At the vdW-DF2 level, TiNbGe (I4/mmm) shows a computed electronic band gap of 0.0 eV.
At the PET-OMat-S (machine-learned potential) level, Ga3Al2N3As2 (#160) shows an incompressibility of 98 GPa.